monoclinic ZrO2 (P21/c), Cr on Zr's site, net spin 0 μB at charge +2 and 1 μB at charge +1 / HSE06 (remark: the same atoms are lower as another defect; the spin is unsure; a lower electronic state was found; the host also self-traps holes; such barriers missed their lab check, and real ones can be far lower) / height of the crossing point above the initial-state minimum in the configuration coordinate diagram, hole capture at q = +1 0.13 eV / Marcus barrier height for hole trapping at the defect with charge +1 0.11 eV
neutral Sb atom interacting with a neutral Lu atom in vacuum, lowest-energy state found, with respect to the isolated atoms / scalar-relativistic Hartree-Fock (remark: not checked against measurements) / interaction energy ΔE_int at 0.4 Å 8024.2 eV / interaction energy ΔE_int at 0.45 Å 5512.7 eV / interaction energy ΔE_int at 0.5 Å 3900.8 eV / interaction energy ΔE_int at 0.6 Å 2111.9 eV / interaction energy ΔE_int at 0.7 Å 1210.5 eV / interaction energy ΔE_int at 0.8 Å 714.5 eV
diamond cubic Si, Pt(Si)–Al(Si), charge 0, spin 1/2, about C1 symmetry, nucleus: Si with 4 Si at 2.35 to 2.36 Å, 3.77 Å from the atom with the most spin / r2SCAN on HSE06 geometries (remark: the isotropic part lacks core polarization) / A_iso(²⁹Si) -23.2 MHz / ²⁹Si anisotropic hyperfine parameter b (with A∥ = a + 2b) -4.27 MHz
gaseous MnH(CO), name: carbonylhydridomanganese / B2GP-PLYP-D3(BJ)//ωB97X-D3(BJ) (remark: not checked against measurements; spin-contaminated) / vertical ionisation energy (VIE) 6.98 eV / IE_ad 6.40 eV / vertical electron affinity (VEA) 0.49 eV / adiabatic electron affinity (AEA) 0.56 eV / anion vertical detachment energy 0.55 eV
the gas-phase ion-pair formation e⁻ + Si2H5(NiPr2) → SiH3SiHN(CH(CH3)2)2⁺ + H⁻ + e⁻, parent molecule: (diisopropylamino)disilane / ωB97M-V//ωB97X-D3(BJ) (remark: not checked against measurements) / thermochemical threshold at 0 K 8.61 eV
vacuum-separated ZrO2 (100) slab containing 6 cation planes and constructed from the non-centrosymmetric orthorhombic structure (space group Pca2_1), polar axis c, 1×2 cell, bare, doped with 1 La for Zr and 1 interstitial H per 51 Å² cell, dopants in the second cation layer / r2SCAN+rVV10 (remark: not checked against measurements; includes a move of the H to the surface) / mean effective co-ordination number of lanthanum 7.3 / average La bond length 2.432 Å / mean La Bader charge 2.17 e / shortest lanthanum–hydrogen distance 6.20 Å / mean bond-vector change far from the dopant atoms 0.02 Å
an isolated pair of neutral Xe and Cs atoms, lowest electronic state found, classical scattering by the repulsive part of the potential, by centre-of-mass energy / scalar-relativistic MP2 (remark: not checked against measurements) / diffusion cross section at 100 eV 7.24 Å² / diffusion cross section at 300 eV 4.24 Å²
RuAl (Pm-3m), step running along the [001] direction on the (110) facet, unreconstructed monolayer-high step on vicinal (320) with 10.5 Å wide terraces, second most favorable edge termination in PBEsol at the midpoint of the chemical potential range, 8-fold Ru as its least coordinated atom, Al-deficient by 0.5 atoms per step repeat compared with bulk plus terraces / r2SCAN+rVV10 on rescaled PBEsol geometries (remark: this method missed its lab check; run without spin, though a magnetic state lies lower; the unreconstructed terrace may be unstable against steps) / E_step per period (μ halfway between the pure-element limits) 1300 meV / step line energy at the midpoint of the chemical potential range bounded by the pure elements 436.0 meV/Å / ledge energy per edge period in equilibrium with a pure ruthenium reservoir 949 meV / ledge energy per edge period in equilibrium with a pure aluminum reservoir 1650 meV
gas-phase dissociative electron attachment e⁻ + ZrCpMe → ZrCp + CH3⁻ / ωB97M-V//ωB97X-D3(BJ) (remark: not checked against measurements; a ground state's spin is unsure) / thermochemical threshold at 0 K 3.05 eV
4H-SiC (P63mc), Ba on Si's site, 4H polytype, quasi-cubic (k) Si site, charge -2, no free-carrier scattering, 1e20 defects/cm³, averaged over directions / PBEsol (partly with r2SCAN force constants) + T-matrix and Boltzmann transport (remark: the same calculation in r2SCAN missed its lab check on dopants that give free carriers; the defect's scattering is probably a little low; from a small supercell, whose images affect the defect strongly) / loss of lattice thermal conductivity (LTC) at 300 K 72 % / 300 K thermal resistivity rise due to defects 6.1 m K/kW
hydroxyl-terminated monoclinic-phase HfO2(001) carrying 7.6 bridging OH groups per nm², after 0.9 OH groups per nm² were each replaced by one Cl, 1.05 nm^2 surface supercell / r2SCAN+rVV10 / mean QTAIM (Bader) atomic charge of added Cl bonded to 2 Hf -0.70 e / ⟨d(Cl–Hf)⟩ for added Cl bonded to 2 Hf 2.640 Å
gaseous OF, name: oxygen monofluoride / ωB97M-V//ωB97X-D3(BJ) / contribution of oxygen 2p atomic orbitals to the molecular orbital that loses an electron on vertical ionization 79 % / contribution of fluorine 2p atomic orbitals to the molecular orbital that loses an electron on vertical ionization 21 % / r_rms (ionized orbital, vertical ionization) 0.9 Å
SiH3SiH2 adsorbed on the Ir(111) surface precovered with 7.8 × 10^14 Si atoms/cm², cell cross-section 1.03 nm^2 / optB88-vdW//rev-vdW-DF2 (remark: the same calculation in rev-vdW-DF2 missed its lab check on clean surfaces) / formation energy relative to SiH4(g) and H2(g) -0.87 eV
the gas-phase reaction HfBr4 + H2O → HfBr3(OH) + HBr / PBE0-D3(BJ) (remark: not checked against measurements; the barrier from the reactants' complex may be much higher) / one-step activation enthalpy at 298 K relative to the separated reactants 16.7 kJ/mol / S(TS) − ΣS(separated reactants) at 298 K and 1 bar, one step -130 J/(mol K)
one silicon atom adsorbed on the bare (0001) face of β-phase Si3N4 / PBEsol (remark: the same calculation in r2SCAN+rVV10 missed its lab check on barriers; the adatom is metastable, as it's lower once it enters or rearranges the surface; it may sink or react before it hops; the surface is metastable, as it has a lower form) / lowest hopping diffusion barrier 1.284 eV
intermediate of the InCl2(H2O)-NH2 + HBr reaction (InN cluster model, In–N cleavage, in water), 3 further explicit waters, etchant at 1 mol/L, its parts already together, a path on which the metal first binds the new group; at this point: with the bond whole and a new group other than water on the metal / B3LYP-D4/C-PCM / In–N(leaving group) distance 2.269 Å / new-bond length d(In–Br) 2.638 Å / new bond–leaving group bond angle 92 degrees